Computed values

When body-centered cubic Mo (under +3% shear between [110] and [001]) is calculated with PET-OMAD-S (machine-learned potential), the strain-induced change in total energy is 3.329 meV per atom and the shear stress component is 2.306 GPa.
When Heusler GaNi₂Ta is calculated with PET-OMAD-S (machine-learned potential), the B_0 is 198 GPa.
When tetragonal ZnCaO₂ (space group I4₁/amd) is calculated with SevenNet-0 (machine-learned potential), the enthalpy of formation is -2.15 eV atom⁻¹.
When tetragonal K₂IBr (space group P4/mmm) is calculated with PET-OMAD-S (machine-learned potential), the B_0 is 13 GPa.